r²SCAN run on Os2Al3 (space group I4/mmm, no. 139), suspended 1.5 nm diameter [100]-oriented nanowire, 40 atoms/cell, cell formula Al24Os16, 300 K, I ∥ wire axis (remark: not checked against measurements; magnetic here, unlike the bulk, perhaps spuriously; functionals differ widely on its moments; its moments gain little, and may vanish with more k-points) finished: ballistic conductance = 13.5 G₀, ballistic conductance normalised to cross-sectional area = 0.593 ×10¹⁵ S/m², specific ballistic conductance (G/A) divided by its bulk value = 1.11, (σ/τ)/(σ/τ)_bulk at equal constant τ = 0.802, G↑/(G↑ + G↓) in the ballistic limit (↑ = majority spin) = 50 %
PBEsol + non-self-consistent spin-orbit coupling on rescaled r2SCAN geometries run on W2N (space group I41/amd, no. 141), suspended 0.59 nm diameter [001]-oriented nanowire, 18 atoms/cell, cell formula W12N6, 300 K, I ∥ wire axis (remark: not checked against measurements; functionals differ widely on its moments) finished: ballistic conductance = 1.05 G₀, ballistic conductance normalised to cross-sectional area = 0.298 ×10¹⁵ S/m², specific ballistic conductance (G/A) divided by its bulk value = 0.421, (σ/τ)/(σ/τ)_bulk at equal constant τ = 0.115
RPBE on rescaled r2SCAN geometries run on HfSi2 (space group Cmcm, no. 63), suspended 0.47 nm diameter [100]-oriented nanowire, 4 atoms/cell, cell formula HfSi3, 300 K, I ∥ wire axis (remark: not checked against measurements) finished: G_ball (ΔE_F = -0.2 eV) = 3.94 G₀, G_ball (ΔE_F = -0.1 eV) = 2.60 G₀, G_ball (ΔE_F = +0.1 eV) = 1.92 G₀, G_ball (ΔE_F = +0.2 eV) = 1.54 G₀
r²SCAN run on TaC (space group Fm-3m), free-standing 0.62 nm diameter [100] nanowire, 12 atoms per repeat, as Ta6C6, 300 K, current along the wire (remark: not checked against measurements) finished: G_ball (ΔE_F = -0.2 eV) = 3.01 G₀, G_ball (ΔE_F = -0.1 eV) = 3.14 G₀, G_ball (ΔE_F = +0.1 eV) = 3.53 G₀, G_ball (ΔE_F = +0.2 eV) = 3.43 G₀
PBEsol on rescaled r2SCAN geometries run on TaP (space group I41md, no. 109), suspended 1.57 nm diameter [110]-oriented nanowire, 58 atoms/cell, cell formula Ta29P29, 300 K, I ∥ wire axis (remark: not checked against measurements; partly reconstructed from the ideal cut) finished: G_ball (ΔE_F = -0.2 eV) = 5.69 G₀, G_ball (ΔE_F = -0.1 eV) = 5.54 G₀, G_ball (ΔE_F = +0.1 eV) = 5.70 G₀, G_ball (ΔE_F = +0.2 eV) = 5.98 G₀
RPBE on rescaled r2SCAN geometries run on Al (space group Fm-3m), free-standing 2.66 nm diameter [110] nanowire, 99 atoms per repeat, 300 K, current along the wire (remark: not checked against measurements) finished: G_ball (ΔE_F = +0.1 eV) = 64.6 G₀
PBEsol on rescaled r2SCAN geometries run on Ru2Si (space group Pnma, no. 62), suspended 0.61 nm diameter [100]-oriented nanowire, 12 atoms/cell, cell formula Ru8Si4, 300 K, I ∥ wire axis (remark: not checked against measurements; functionals differ widely on its moments; very sensitive to the Fermi level) finished: G_ball (ΔE_F = -0.2 eV) = 2.18 G₀, G_ball (ΔE_F = -0.1 eV) = 2.69 G₀, G_ball (ΔE_F = +0.1 eV) = 1.25 G₀, G_ball (ΔE_F = +0.2 eV) = 1.77 G₀
RPBE on rescaled r2SCAN geometries run on Al3Zr (space group I4/mmm, no. 139), suspended 1.36 nm diameter [110]-oriented nanowire, D0₂₃ structure, 48 atoms per repeat unit, composition Al36Zr12, 300 K, current along the wire axis (remark: not checked against measurements; functionals differ widely on its moments; its moments gain little, and may vanish with more k-points) finished: ballistic conductance = 5.54 G₀, ballistic conductance normalised to cross-sectional area = 0.288 ×10¹⁵ S/m², specific ballistic conductance (G/A) divided by its bulk value = 0.681, (σ/τ)/(σ/τ)_bulk at equal constant τ = 0.218, G↑/(G↑ + G↓) in the ballistic limit (↑ = majority spin) = 52 %
r²SCAN run on Re (space group P63/mmc, no. 194), suspended 1.05 nm diameter [10-10]-oriented nanowire, 28 atoms/cell, 300 K, I ∥ wire axis (remark: not checked against measurements; magnetic here, unlike the bulk, perhaps spuriously; functionals differ widely on its moments) finished: ballistic conductance = 5.94 G₀, ballistic conductance normalised to cross-sectional area = 0.534 ×10¹⁵ S/m², specific ballistic conductance (G/A) divided by its bulk value = 0.480, (σ/τ)/(σ/τ)_bulk at equal constant τ = 0.197, G↑/(G↑ + G↓) in the ballistic limit (↑ = majority spin) = 52 %
PBEsol on rescaled r2SCAN geometries run on Al3Hf (space group I4/mmm, no. 139), suspended 0.81 nm diameter [100]-oriented nanowire, D0₂₂ structure, 12 atoms per repeat, Al9Hf3, 300 K, current along the wire axis (remark: not checked against measurements; functionals differ widely on its moments) finished: ballistic conductance = 5.19 G₀, ballistic conductance normalised to cross-sectional area = 0.774 ×10¹⁵ S/m², specific ballistic conductance (G/A) divided by its bulk value = 1.49, (σ/τ)/(σ/τ)_bulk at equal constant τ = 0.952